Simulation summary

HSE gives interstitial Ag in monoclinic HfO2 [P21/c] (charge 0, spin 1/2, about C1 symmetry, nucleus: O with 3 Hf at 2.03 to 2.15 Å, 2.56 Å from the atom with the most spin) (remark: this charge is never the stable one; the sign means little, as η is near 1) a ¹⁷O quadrupolar coupling constant CQ of 0.76 MHz and a quadrupolar asymmetry parameter ηQ of 0.92.
r2SCAN on HSE06 geometries predicts that chromium incorporated on the zirconium sublattice in baddeleyite (O2Zr) (charge -2, spin 2, about C1 symmetry, nucleus: O with 3 Zr at 2.06 to 2.15 Å, 3.32 Å from the atom with the most spin) has a ¹⁷O quadrupolar coupling constant CQ of -0.52 MHz and a local spin population from Voronoi analysis of 0.016 electrons.
r2SCAN on HSE06 geometries gives boron incorporated on the silicon sublattice adjacent to zirconium incorporated on the silicon sublattice in quartz (O2Si) [No. 154] (charge 0, spin 1/2, about C1 symmetry, nucleus: O with 1 B at 1.48 Å and 1 Zr at 2.06 Å, with the most spin) a ¹⁷O quadrupolar coupling constant CQ of -9.23 MHz and a local spin population from Voronoi analysis of 0.579 electrons.
r2SCAN on HSE06 geometries predicts that Zn on In's site next to Zr on In's site in bixbyite In2O3 [Ia-3] (charge +1, spin 1/2, on the In site with 6 O at a mean 2.19 Å and the In site with 6 O at a mean 2.19 Å, about C1 symmetry, nucleus: O with 3 In at 2.17 to 2.27 Å, with the most spin) has a ¹⁷O quadrupolar coupling constant CQ of -10.9 MHz and a local spin population from Voronoi analysis of 0.721 electrons.
r2SCAN on HSE06 geometries gives Fe on Ga's site next to interstitial Li in beta-Ga2O3 [C2/m] (charge +1, spin 5/2, on the Ga site with 6 O at a mean 2.00 Å, about C1 symmetry, nucleus: O with 3 Ga at 1.87 to 2.08 Å and 1 Fe at 2.11 Å, 2.11 Å from the atom with the most spin) a ¹⁷O quadrupolar coupling constant CQ of -2.44 MHz and a local spin population from Voronoi analysis of 0.087 electrons.
r2SCAN on HSE06 geometries gives magnesium incorporated on the aluminum sublattice adjacent to silicon incorporated on the aluminum sublattice in theta-Al2O3 [No. 12] (charge +1, spin 1/2, on the Al site with 4 O at a mean 1.77 Å and the Al site with 6 O at a mean 1.93 Å, about C1 symmetry, nucleus: O with 3 Al at 1.76 to 1.89 Å, 2.96 Å from the atom with the most spin) (remark: HSE06, which gave the structure, may spread the hole too far) a ¹⁷O quadrupolar coupling constant CQ of 1.94 MHz and a local spin population from Voronoi analysis of 0.052 electrons.
PBEsol on HSE06 geometries gives fluorine incorporated on the oxygen sublattice adjacent to the hydrogen interstitial in zircon (O4SiZr) (charge -1, spin 1/2, about C1 symmetry, nucleus: O with 1 Si at 1.61 Å and 2 Zr at 2.19 Å, 2.19 Å from the atom with the most spin, the higher in isotropic coupling's size of 2 such) (remark: the sign means little, as η is near 1) a ¹⁷O quadrupolar coupling constant CQ of 2.52 MHz.
r2SCAN on HSE06 geometries predicts that arsenic incorporated on the germanium sublattice adjacent to the hydrogen interstitial in rutile GeO2 (charge +1, spin 1/2, about C1 symmetry, nucleus: O with 1 H at 0.99 Å, 2 Ge at 1.95 to 1.98 Å and 1 As at 2.21 Å, 2.21 Å from the atom with the most spin) (remark: this charge is never the stable one) has a ¹⁷O quadrupolar coupling constant CQ of 4.18 MHz and a local spin population from Voronoi analysis of 0.088 electrons.
r2SCAN on HSE06 geometries gives Os on Ti's site in rutile TiO2 [P42/mnm] (charge +3, spin 1/2, about D2h symmetry, nucleus: O with 3 Ti at 1.93 to 2.00 Å, 3.5 Å from the atom with the most spin, mean of 4 alike) (remark: the sign means little, as η is near 1) a ¹⁷O quadrupolar coupling constant CQ of 1.18 MHz.
r2SCAN on HSE06 geometries gives silver incorporated on the zinc sublattice adjacent to magnesium incorporated on the zinc sublattice in OZn (charge 0, spin 1/2, about C1 symmetry, nucleus: O with 1 Mg at 1.92 Å, 2 Zn at 1.97 to 1.99 Å and 1 Ag at 2.09 Å, 2.09 Å from the atom with the most spin) a ¹⁷O quadrupolar coupling constant CQ of -2.56 MHz and a local spin population from Voronoi analysis of 0.136 electrons.
r2SCAN on HSE06 geometries predicts that titanium incorporated on the hafnium sublattice adjacent to yttrium incorporated on the hafnium sublattice in HfO4Zr [No. 7] (polar orthorhombic phase, Hf and Zr in alternate (001) planes, charge 0, spin 1/2, about C1 symmetry, nucleus: O with 2 Hf at 2.06 to 2.13 Å and 1 Zr at 2.18 Å, 2.7 Å from the atom with the most spin) (remark: a lower, rearranged state exists) has a ¹⁷O quadrupolar coupling constant CQ of 0.80 MHz and a local spin population from Voronoi analysis of 0.051 electrons.
r2SCAN on HSE06 geometries gives hafnium incorporated on the yttrium sublattice adjacent to an yttrium vacancy defect in C-type O3Y2 (charge -1, spin 1/2, on the Y site with 6 O at a mean 2.28 Å and the Y site with 6 O at a mean 2.28 Å, about C1 symmetry, nucleus: O with 3 Y at 2.14 to 2.21 Å, 3.18 Å from the atom with the most spin) (remark: this charge is never the stable one) a ¹⁷O quadrupolar coupling constant CQ of -1.88 MHz and a local spin population from Voronoi analysis of 0.043 electrons.